{"compound": "tetragonal GaZn₂Au(110) surface", "space_group": "P4/mmm", "system": "d_slab = 12.3 Å", "method": "HSE", "DOS within ~0.2 eV of E_F [states/eV per atom]": 0.216}
{"compound": "tetragonal BiPd₉Nb₂", "space_group": "P4/mmm", "system": "substitutional Sc impurity at the Nb site, 1/4 substitution", "method": "WC", "DOS within ~0.4 eV of E_F [states/eV per atom]": 0.565}
{"compound": "trigonal Ge₃SSe₅", "space_group": "P31m", "method": "rev-vdW-DF2", "Hill shear modulus [GPa]": 16.82, "Young's modulus E in the Hill approximation [GPa]": 43.63, "elastic stiffness coefficient c11 [GPa]": 107.0, "elastic stiffness coefficient c12 [GPa]": 41.08, "elastic stiffness coefficient c13 [GPa]": 22.02, "elastic stiffness coefficient c33 [GPa]": 26.49}
{"compound": "tetragonal Sc₄AsSe₄(110) surface", "space_group": "I4/m", "system": "d_slab = 18.0 Å", "method": "r²SCAN", "DOS within ~0.2 eV of E_F [states/eV per atom]": 0.355}
{"compound": "monoclinic TaHf₂S₄Se₂", "space_group": "C2/m", "method": "HSE06+D3(BJ)", "computed energy gap [eV]": 0.0}
{"compound": "triclinic In₃Ag₇", "space_group": "P-1", "system": "neutral Ag monovacancy (site 1 of 4), calculated in a cell of 30 atoms", "method": "r²SCAN", "DOS within ~0.4 eV of E_F [states/eV per atom]": 0.289}
{"compound": "HfIrCuAl", "space_group": "F-43m", "system": "(110) surface, 6.6 Å film", "method": "r²SCAN", "surface energy per unit area [J/m^2]": 1.8}
{"compound": "monoclinic ZrIn₂Cl₆(001) surface", "space_group": "C2/m", "system": "d_slab = 22.9 Å", "method": "GGA-PBEsol", "remark": "doubtful: the cell may not be fully relaxed", "surface energy per unit area [J/m^2]": 0.0}
{"compound": "cubic MoV₄Zr", "space_group": "F-43m", "system": "neutral Zr monovacancy, calculated in a cell of 24 atoms", "method": "r²SCAN", "DOS within ~0.4 eV of E_F [states/eV per atom]": 1.319}
{"compound": "trigonal Zn₄Au₃Rh₂(10-10) surface", "space_group": "P-3m1", "system": "d_slab = 11.1 Å", "method": "GGA-PBEsol", "electron work function [eV]": 4.8}
{"compound": "orthorhombic ordered Ga₀.₇₅Al₀.₂₅P₀.₇₅As₀.₂₅", "space_group": "Pmm2", "method": "GGA-PBEsol", "computed energy gap [eV]": 1.3}
{"compound": "tetragonal ZnMg₂O₃", "space_group": "P4/mmm", "method": "r²SCAN", "lattice parameter along the a axis [Å]": 2.988, "unit cell dimension c [Å]": 12.67}
{"compound": "monoclinic AlSc₂Y₃N₆", "space_group": "C2/m", "system": "neutral Y monovacancy (site 1 of 2), calculated in a cell of 36 atoms", "method": "r²SCAN", "average outward displacement of the defect's nearest neighbors [Å]": 0.160, "greatest distance moved by any host atom [Å]": 0.298}
{"compound": "YAg6Al4", "space_group": "P-6m2", "system": "Zn substituting for Ag (4-fold site), 1 in 18", "method": "r2SCAN+SOC", "DOS within ~0.4 eV of E_F [states/eV per atom]": 0.291}
{"compound": "orthorhombic GaTi₂Ge₃(010) surface", "space_group": "Amm2", "system": "d_slab = 10.9 Å", "method": "PET-OMAD-S (machine-learned potential)", "surface energy per unit area [J/m^2]": 1.7}
{"compound": "cubic NiPt₇", "space_group": "Fm-3m", "method": "HSE", "remark": "doubtful: the cells may be in different spin or electronic states, so their differences needn't come from the stated change", "DOS within ~0.4 eV of E_F [states/eV per atom]": 0.791, "spin polarization near E_F [%]": -53.51, "maximum local spin moment [μB]": 1.323}